DFT (PBEsol) gives titanium incorporated on the antimony sublattice (Ti<sub>Sb</sub>) in a sheet of SnSb<sub>2</sub>Te<sub>4</sub> (on 1 of 8 sublattice sites) (remark: doubtful: the moment doesn't fit the electron count, so bands are partly filled on this k-mesh) a total magnetization of the cell of 0.875 μ_B and a maximum local spin moment of 0.684 μ_B.
DFT (PBE) predicts that the (100) surface plane of platinum nickel silicide (PtNiSi<sub>2</sub>) in Pmn2<sub>1</sub>, No. 31 (10.6 Å thick layer) has a γ<sub>surf</sub> of 1.57 J m-2.
r2SCAN meta-GGA predicts that TiTaGe<sub>2</sub>Si<sub>2</sub>(100) in C2, No. 5 (6.4 Å thick layer) has a near-Fermi-level density of states (DOS, window half-width ≈ 0.2 eV) of 0.484 states/eV per atom.
PBE+D3(BJ) gives neutral indium on the gallium site (In<sub>Ga</sub>) (next to 1 Ga and 3 Se) in ordered In<sub>0.5</sub>Ga<sub>0.5</sub>Se<sub>0.75</sub>Te<sub>0.25</sub> in P1, No. 1 ((100) biaxial strain ε = +1% (indexed on the ordered crystal's axes), 32 atoms per cell, elemental reference states) a defect formation energy of -0.01 eV.
GW (G0W0@PBE) predicts that NaLiTaVO6 in R3 has a computed bandgap of 3.78 eV.
DFT (PBEsol) predicts that the (11-20) surface of TaNb3Mo2 in P-3m1 (6.8 Å film) has a γ<sub>surf</sub> of 2.74 J m-2.
RPBE predicts that ordered Ta<sub>0.25</sub>Nb<sub>0.75</sub>O<sub>2</sub> in Cmmm, No. 65 has a near-Fermi-level density of states (DOS, window half-width ≈ 0.4 eV) of 0.470 states/eV per atom.
DFT (PBE) predicts that ordered InGa<sub>0.5</sub>Al<sub>0.5</sub>O<sub>3</sub> in R3, No. 146 has a cell length a of 5.290 Å and a unit cell dimension c of 13.94 Å.
rev-vdW-DF2 gives an ultrathin sheet of ordered Sn<sub>0.5</sub>Ge<sub>0.5</sub>Se<sub>0.5</sub>Te<sub>0.5</sub> in Pmc2<sub>1</sub>, No. 26 (4 ML) a computed bandgap of 0.62 eV.
r2SCAN meta-GGA predicts that SnSi<sub>2</sub>CGe<sub>2</sub>(100) in I-4m2, No. 119 (5.5 Å thick layer) (remark: doubtful) has a near-Fermi-level density of states (DOS, window half-width ≈ 0.2 eV) of 0.480 states/eV per atom.
In experiments on TiO2 (anatase, I41/amd), the smallest direct gap is 3.5 eV. HSE06 hybrid DFT gives titanium oxide (TiO<sub>2</sub>) in P3<sub>2</sub>21, No. 154 a computed lowest direct bandgap of 5.161 eV.
DFT-LDA predicts that an ultrathin sheet of copper aluminum sulfide (CuAl<sub>2</sub>S<sub>4</sub>) in R3m, No. 160 (1-layer-thick film) (remark: doubtful: it includes the strain energy of another functional's geometry) has a ΔH<sub>f</sub> of -0.81 eV per atom.